DFT results

formula  space group  case  functional  remark  formation energy [eV]
rhombohedral Ge4Ru3W  R3  neutral vacant ruthenium site, 32-atom cell, from the pure elements  r2SCAN  -  0.93
monoclinic Ag2Cu3NiSn2  Pm  neutral copper on the silver site (next to 2 Ag, 6 Cu and 4 Sn), 32-atom cell, from the pure elements  PBEsol  -  -0.16
Na3AuIn2  Fd-3m  neutral Au-on-Na antisite, 24-atom cell, from the pure elements  LDA  doubtful: it includes the strain energy of another functional's geometry  0.67
orthorhombic CaIrMg4  Pmma  neutral calcium on the iridium site, 24-atom cell, from the pure elements  r2SCAN  -  3.32
tetragonal AlNaSi  P4/nmm  neutral aluminum on the silicon site, 24-atom cell, from the pure elements  PBEsol  doubtful  0.75
rhombohedral Cr2Hf2N5Zr  R-3m  neutral vacant nitrogen site (next to 6 Cr), 40-atom cell, from the pure elements  r2SCAN  doubtful: it includes the strain energy of another functional's geometry  2.44
ZrIrAs  P31m  neutral As-on-Ir antisite, 27-atom cell, from the pure elements  r2SCAN+rVV10  doubtful: it includes the strain energy of another functional's geometry  1.75
Ag6Cu  I4/mmm  neutral Cu-on-Ag antisite (site 2 of 3), 35-atom cell, Cu-rich  r2SCAN  -  0.46
Pb2CdTe3  P-3m1  neutral Te vacancy (next to 3 Cd and 3 Pb), 24-atom cell, from the pure elements  r2SCAN+rVV10  -  2.34
monoclinic Ag5AlCu6  Cm  neutral hydrogen in an interstitial position, 36-atom cell, from the pure elements  SG4  doubtful: it includes the strain energy of another functional's geometry  0.25
PtTeSe4  -  neutral Se vacancy (next to 1 Pt and 2 Te) in a sheet, 36-atom cell, from the pure elements  PBEsol  -  0.60
SnGe5  P1  neutral Ge vacancy (site 9 of 10), 36-atom cell, Ge-rich  PBEsol  -  1.34
SnGe7  Pm  neutral Ge vacancy (site 9 of 14), 32-atom cell, Ge-rich  PET-MAD-S 1.6 (machine-learned potential)  doubtful: a label or description may not fit the structure that was computed  1.63
rhombohedral Ge13Sn  R3m  neutral hydrogen in an interstitial position, 42-atom cell, Sn-rich  LDA  doubtful: it includes the strain energy of another functional's geometry  1.19
SrRh6GeAs3  P-6m2  neutral As vacancy, 33-atom cell, from the pure elements  PET-MAD-S 1.6 (machine-learned potential)  -  3.02
hexagonal NbS8TaW2  P-6m2  neutral vacant tantalum site, 48-atom cell, from the pure elements  TM  doubtful: it includes the strain energy of another functional's geometry  5.69
monoclinic AgBiO8W2  C2/m  neutral hydrogen in an interstitial position, 24-atom cell, from the pure elements  r2SCAN  -  0.59
ScHf2NbO8  I-4  neutral Hf vacancy (4-fold site), 24-atom cell, from the pure elements  MACE-MPA-0 (machine-learned potential)  -  15.87
monoclinic Al3Ga4N8Sc  Cm  neutral vacant gallium site (site 4 of 4), 32-atom cell, from the pure elements  PET-OMat-S (machine-learned potential)  -  7.14
BaRh6Ge4  P-6m2  neutral N interstitial, 33-atom cell, from the pure elements  PBEsol  -  1.96
wurtzite InN  P63mc  neutral In vacancy, 36-atom cell, In-rich  PBEsol  -  6.56
hexagonal Cu2Rh3Y  P6/mmm  neutral copper on the rhodium site, 36-atom cell, from the pure elements  PBEsol  -  -0.17
tetragonal AgInPt6  P4/mmm  neutral platinum on the indium site, 32-atom cell, from the pure elements  r2SCAN  -  1.58
tetragonal Hg2S4SeZn3  I-4m2  neutral zinc self-interstitial, 30-atom cell, from the pure elements  r2SCAN+SOC  doubtful: it includes the strain energy of another functional's geometry  1.65
rhombohedral InSe2Y  R3m  neutral indium on the selenium site (3-fold site), 28-atom cell, from the pure elements  PBEsol  doubtful: a label or description may not fit the structure that was computed  3.65
orthorhombic Nb2S8VW  Pmm2  neutral vacant niobium site (site 2 of 2), 24-atom cell, from the pure elements  rVV10  doubtful: the cell, or its vacuum, may be too small for this result  4.60
CdFe2O4  I41/amd  neutral O interstitial, 28-atom cell, from the pure elements  LDA  doubtful: it includes the strain energy of another functional's geometry  0.75
rhombohedral SSbSc2  R3m  neutral vacant scandium site (site 2 of 2), 28-atom cell, from the pure elements  SevenNet-l3i5 (machine-learned potential)  -  2.28
monoclinic Mo9NiSi6  C2  neutral silicon on the molybdenum site (15-fold site), 32-atom cell, from the pure elements  LDA  doubtful: it includes the strain energy of another functional's geometry  1.50
orthorhombic Cu10MgSr  Pmmm  neutral vacant copper site (site 3 of 5), 24-atom cell, from the pure elements  HSE06  doubtful: it includes the strain energy of another functional's geometry  0.72
tetragonal Ag5Cu  P4/mmm  neutral vacant copper site, 24-atom cell, Cu-rich  r2SCAN  -  0.43
HgSnS  P-1  neutral Hg-on-Sn antisite, 36-atom cell, from the pure elements  PET-OMAD-S (machine-learned potential)  -  0.90